a-SiO2 terminated by OH at an areal density of 4.1 nm⁻², band of the O-H stretch of hydrogen-bonded OH bonded to Si (one mode per cell) at the reacting site after the step O-H* + O-MoCl4* → (O)2MoCl3* + HCl (earlier: MoCl5 binds at O-H and loses Cl as HCl), A_cell = 1.5 nm² | rev-vdW-DF2 (remark: one small patch, and a learned potential made the glass; the product may have lower forms) | avg. bond length (stretching bonds) 0.988 angstrom
Ba3Ga2Al3 (P63/mmc, no. 194), r2SCAN lattice parameters and atomic positions | LAK + Boltzmann transport with a constant mean free path (remark: not checked against measurements) | orbital MR (B ⊥ I, Bλ = 100 T nm, three-axis average) 2.1 % | orbital MR (B ⊥ I, Bλ = 1000 T nm, three-axis average) 46 % | orbital Δρ/ρ (B ∥ I, three-axis average, Bℓ = 100 T nm) 1.0 % | orbital Δρ/ρ (B ∥ I, three-axis average, Bℓ = 1000 T nm) 13 %
product complex of the gas-phase ligand exchange Ni(CH2CHCH2)Cp + SiH2Cl2 → NiCpCl + SiH2ClCH2CHCH2, calculated as a singlet | r2SCAN-D4//ωB97X-D3(BJ) (remark: not checked against measurements) | relative enthalpy ΔH at 298 K (isolated reactants taken as zero) -19.6 kJ/mol
PdAl (P213), interstitial Pd | r2SCAN + transition-state theory with r2SCAN vibrations (remark: this method missed its lab check on diffusion in compounds) | log10(D_defect / cm² s⁻¹) at 300 °C -8.6
IGZO (InGaZnO4) (P2/m, no. 10), In vacancy (V_{In}), cation-ordered structure, In site coordinated by 6 O, average distance 2.19 Å, total magnetic moment 1 μB for q = 0 and 2 μB for q = -1, metastable configuration for q = 0 | HSE (remark: may be a broken-symmetry spin state; one charge is never the lowest (negative U); such energies were too low in their lab check) | photon energy of vertical emission on electron capture at charge 0, if radiative 1.18 eV | vertical optical ionization energy, hole to the valence band, initial charge state 0 1.84 eV
Pt5ZnP (P4/mmm, no. 123), r2SCAN lattice parameters and atomic positions | HSE06 + Boltzmann transport with a constant mean free path (remark: the same calculation in r2SCAN missed its lab check) | normal Hall coefficient at 295 K (low field along a, negative for n-type conduction) 5.10 ×10⁻¹⁰ m³/C | weak-field ordinary Hall constant at 295 K for a c-axis field (positive if hole-like) 1.66 ×10⁻¹⁰ m³/C | ordinary Hall effect (OHE) coefficient averaged over orientations at 295 K (weak field, negative for electrons) 3.95 ×10⁻¹⁰ m³/C
hydroxylated β-Ga2O3(010) (5.8 terminal OH/nm², 5.8 bridging OH/nm²), surface O atom (bonded to 3 Ga; 1.9 Å below the surface's top heavy atom; one of 4 alike) | r2SCAN ΔSCF on r2SCAN+rVV10 geometries (remark: its lab check passed, but had no case like this) | O 1s core-electron binding energy (CEBE) relative to vacuum after calibration to a single measured line 535.66 eV | ΔBE(O 1s) vs. the substrate peak -0.08 eV | O 1s core-level shift excluding final-state screening, relative to the same line of the substrate -0.22 eV | final-state component of the O 1s CLS (referenced to the substrate line) 0.14 eV
β-silicon carbide, As interstitial (As_{i}), q = +5, n_def = 1 × 10²⁰ cm⁻³, no scattering by free carriers | PBEsol (partly with r2SCAN force constants) + T-matrix and Boltzmann transport (remark: the same calculation in r2SCAN missed its lab check on dopants that give free carriers; the defect's scattering is probably a little low; may not be converged in the phonon mesh) | lattice contribution to thermal conductivity at 300 K including boundary scattering with L_b = 20 nm 21.9 W/m-K | lattice contribution to thermal conductivity at 300 K including boundary scattering with L_b = 100 nm 38.8 W/m-K | lattice contribution to thermal conductivity at 300 K including boundary scattering with L_b = 1000 nm 62.7 W/m-K
c-boron phosphide, Ge substituting for P (Ge_{P}), q = -1, n_def = 1 × 10²⁰ cm⁻³, no scattering by free carriers | PBEsol (partly with r2SCAN force constants) + T-matrix and Boltzmann transport (remark: the same calculation in r2SCAN missed its lab check on dopants that give free carriers) | suppression of the phonon thermal conductivity at 300 K 60 % | defect-induced thermal resistivity at 300 K 3.0 m K/kW
zinc blende GaN with Sc on 41.7% of the cation sites, stress-free, one quasi-random Ga28Sc20N48 cell | DFT-LDA (remark: not checked against measurements) | energy relative to the wurtzite-type (B4) structure 91.0 meV per formula unit
2 QL α-In2Se3 film (octahedral sides out, tetrahedral sides in) sheared from AcBbA BcCaB to AcBbA CaAbC stacking order, at 2 GPa vertical pressure, sites listed from the bottom up, capitals for anions | r2SCAN+rVV10 (remark: not checked against measurements; a layer's own planes slip at some shifts, so it may keep its form only by symmetry) | lattice constant (fixed at the monolayer value) 4.028 angstrom | change in the electrostatic potential rise from the vacuum below to the vacuum above 8.4 mV | reversible 2D polarisation P_⊥ (half the absolute change in perpendicular dipole moment per unit area) 0.037 pC/m
gaseous TeCl(OEt)⁻, doublet, anion of: chloro(ethoxo)tellurium | ωB97X-D3(BJ) | Te Hirshfeld charge -0.03 e | Cl Hirshfeld charge -0.57 e | Hirshfeld fragment charge of the ethoxido ligand -0.40 e | Hirshfeld N_α − N_β for the Te atom 0.82 | Hirshfeld N_α − N_β for the Cl atom 0.05 | ethoxy group spin population (Hirshfeld) 0.13
wurtzite aluminum nitride, vacancy-Be pair (V_{Al}–Be_{Al}), μ_tot(q = +1) = 1 μB, μ_tot(q = 0) = 0 μB, q = 0 in a metastable atomic configuration | r²SCAN (remark: the same atoms are lower as another defect; this method missed its lab check) | (+1/0) charge transition level above the VBM 1.08 eV | (+1/0) charge transition level below the CBM 3.82 eV
isolated neutral Co–Kr atom pair, pair energy minus the sum of the isolated-atom energies, lowest state found | scalar-relativistic CCSD(T) (remark: not checked against measurements) | pair interaction energy at an interatomic distance of 0.8 Å 300.1 eV | pair interaction energy at an interatomic distance of 0.9 Å 176.6 eV | pair interaction energy at an interatomic distance of 1 Å 108.5 eV | pair interaction energy at an interatomic distance of 1.1 Å 68.78 eV | pair interaction energy at an interatomic distance of 1.2 Å 44.41 eV | pair interaction energy at an interatomic distance of 1.3 Å 29.00 eV
isolated neutral P–Pt atom pair, pair energy minus the sum of the isolated-atom energies, lowest state found | scalar-relativistic ωB97M-V (remark: not checked against measurements) | pair interaction energy at an interatomic distance of 0.25 Å 10812.6 eV | pair interaction energy at an interatomic distance of 0.3 Å 6913.0 eV | pair interaction energy at an interatomic distance of 0.35 Å 4644.1 eV | pair interaction energy at an interatomic distance of 0.4 Å 3226.9 eV | pair interaction energy at an interatomic distance of 0.45 Å 2287.0 eV | pair interaction energy at an interatomic distance of 0.5 Å 1650.8 eV
wurtzite zinc oxide, vacancy-Na pair (V_{O}–Na_{Zn}), charge state -1 | r²SCAN (remark: such values missed their lab check) | average initial-state O 1s core-level shift (CLS, binding-energy scale) from pristine bulk for 2 atoms in the shell 2.7 Å from the defect center, lower in value of the shell's 2 environments -1.21 eV | initial-state ΔE_B(O 1s) w.r.t. perfect crystal (one atom at r = 2.7 Å from defect center, higher-valued of 2 site types at this r) -1.11 eV | O 1s E_B(defective) − E_B(pristine) in the initial-state picture for an atom 2.9 Å from the defect centre -0.33 eV | mean initial-state O 1s binding energy shift of 4 atoms at 3.3 Å from the defect centre, relative to the pristine crystal -0.34 eV | mean initial-state O 1s binding energy shift of 2 atoms at 3.8 Å from the defect centre, relative to the pristine crystal -0.35 eV
bare α-Al2O3 (0001) substrate, S atom (bonded to H and C, and to Al of the surface) of intact adsorbed MeSH, surface coverage 0.73 nm⁻² | r2SCAN ΔSCF on r2SCAN+rVV10 geometries (remark: not checked against measurements) | core-level S 2p3/2 binding-energy shift (relative to S bonded to H and C in gaseous MeSH) 0.70 eV | initial-state part of the S 2p3/2 shift (relative to S bonded to H and C in gaseous MeSH) 1.87 eV | final-state (screening) part of the S 2p3/2 shift (relative to S bonded to H and C in gaseous MeSH) -1.17 eV
polar orthorhombic ZrO2 (space group 29) with cation-site Nd at 6.25% and compensating O vacancies on 1.56% of the O sublattice, zero stress, single Zr30Nd2O63 SQS, single domain, axis 1 ∥ long axis, axis 3 ∥ P (fluorite reference) | GGA-PBEsol (remark: not checked against measurements) | piezoelectric coefficient d33 -3.0 pm/V | piezoelectric coefficient d31 -1.7 pm/V | piezoelectric coefficient d32 -3.4 pm/V | piezoelectric coefficient d15 -3.3 pm/V | piezoelectric coefficient d24 9.8 pm/V | piezoelectric strain coefficient d33,f of a laterally clamped film, along c -4.73 pm/V
gas-phase dissociative electron attachment e⁻ + Si(vinyl)2 → Si(vinyl)⁻ + C2H3 | ωB97M-V//ωB97X-D3(BJ) (remark: not checked against measurements) | 0 K thermochemical threshold energy 2.70 eV
surface-bound SiI2 on silicon-terminated Mo5Si3(110) | RPBE//rev-vdW-DF2 (remark: the same calculation in rev-vdW-DF2 missed its lab check on binding energies) | harmonic-oscillator adsorption free energy at 10 Pa, 200 °C -0.46 eV | harmonic-oscillator adsorption free energy at 10 Pa, 300 °C -0.19 eV | harmonic-oscillator adsorption free energy at 10 Pa, 400 °C 0.08 eV
reaction Rh(C2H4)2(Cp)* + H* → Rh(C2H4)2* + CpH* on Rh(111) | harmonic transition-state theory on rev-vdW-DF2 (remark: this method missed its lab check on barriers; only an estimate, as no saddle converged) | log10 of the forward rate coefficient in s⁻¹ per surface site at 200 °C, for unit coverages of the reactants 3.9 | log10 of the forward rate coefficient in s⁻¹ per surface site at 300 °C, for unit coverages of the reactants 5.5 | log10 of the forward rate coefficient in s⁻¹ per surface site at 400 °C, for unit coverages of the reactants 6.7 | common logarithm of the rate constant of the back reaction in s⁻¹ per site, at 300 °C and unit coverages -4.9
amorphous silicon oxyfluoride (SiOF) whose F atomic fraction is 7% (represented by Si36F8O68), reaction Si-O + H2O → Si-OH + H-O of one molecule with one Si-O bond, arithmetic mean across 3 typical bonds | r2SCAN on r2SCAN+rVV10 geometries (remark: barely checked against measurements; the glass is a bond-switching model; probably about 0.2 eV too low, to judge by coupled cluster on molecules) | saddle-point energy (isolated molecule + pristine glass taken as zero) 1.49 eV | activation energy E_a from the lowest-energy pre-reaction state at the bond 1.54 eV
CH3CCHC(CH2)O adsorbed on the Si-precovered (15.4 nm⁻²), Co/Si-terminated (100) surface of CoSi, lateral cell area: 1.17 nm² | r2SCAN+rVV10//rev-vdW-DF2 (remark: the same calculation in rev-vdW-DF2 missed its lab check on clean surfaces; the surface itself rearranges; the slab's lower magnetic state isn't used) | formation energy w.r.t. CH4(g) + H2O(g) + H2(g) 4.81 eV | change in adsorption energy relative to the clean surface (positive = weaker binding) -0.20 eV
amorphous In-Ga-Zn oxide (In:Ga:Zn = 2:3:1), Ga atom (bonded to 4 O at 1.84 to 1.95 Å), defect-free, quenched sample 2 | r2SCAN with semicore states (remark: such values missed their lab check; a learned potential made the glass; the sign means little, as η is near 1) | C_Q (e²qQ/h) of ⁷¹Ga 23.1 MHz
substitution of H2O in [MnF(H2O)5]²⁺ by F⁻ to give [MnF2(H2O)4]⁺ in water | ωB97M-V/C-PCM//B3LYP-D4 with no outer waters (remark: the same calculation in ωB97M-V/SMD missed its lab check) | common logarithm of the equilibrium binding constant at 25 °C 30.3
gas-phase dissociative electron attachment e⁻ + SiMe2F(NHSiMe3) → SiMe2F⁻ + NHSiMe3 | PBE0-D3(BJ)//ωB97X-D3(BJ) (remark: not checked against measurements) | 0 K thermochemical threshold energy 3.94 eV
Ti solute atom at the [1-10]-axis Σ11 symmetric tilt CSL boundary on the (113) plane of fcc Ir, most open Ir substitutional site, solute coverage 1/0.86 nm⁻² | r²SCAN (remark: this method missed its lab check) | dopant or impurity segregation energy, bulk Ir substitutional site as zero (negative if trapped) 0.03 eV
product complex of the gas-phase protolysis CoCp(CO)2 + HCOOH → Co(HCOO)(CO)2 + CpH, calculated as a singlet | ωB97M-V//ωB97X-D3(BJ) (remark: not checked against measurements) | relative enthalpy ΔH at 298 K (isolated reactants taken as zero) 52.2 kJ/mol
(Li, P)-codoped w-GaN with Li on 8.33% and P on 8.33% of cation sites, single-domain, fully relaxed Ga40Li4P4N48 supercell, one special quasi-random structure | r2SCAN+rVV10 | clamped-ion elastic constant C33 451 GPa
H-covered Si(001) 2×1 with one Sb atom bonded to the first atom as its dimer partner, reaction H* + H* → H2(g) (recombinative desorption) at neighbouring atoms of two dimers in one row (Si-H and Si-H), Sb left uncapped by H, simulation cell 2.36 nm² in area | HSE06-D3(BJ)//r2SCAN+rVV10 (remark: r2SCAN+rVV10 missed its lab check on barriers) | ΔE‡ 2.32 eV | reverse activation barrier measured from the adsorbed final state 0.06 eV | overall reaction barrier, maximum energy rise from any state to a subsequent state, including product desorption 2.34 eV
aqueous conversion of [Cu(NO3)2(H2O)2]⁻ (tetrahedral, singlet, ligand bound by 2 O) to [Cu(NO3)2(H2O)]⁻ (T-shaped, singlet, ligand bound by 2 O), balanced by liquid water; ligand, in any protonation state: nitrate | PBE0-D3(BJ)/SMD//B3LYP-D4 with no outer waters (remark: not checked against measurements) | standard ΔG at 25 °C -6.4 kJ/mol
an isolated pair of neutral Se and Te atoms, lowest electronic state found, spin-unrestricted | scalar-relativistic PBE0 (remark: unlike r2SCAN's) | N_α − N_β at R = 0.35 Å 2 | N_α − N_β at R = 0.4 Å 2 | N_α − N_β at R = 0.6 Å 2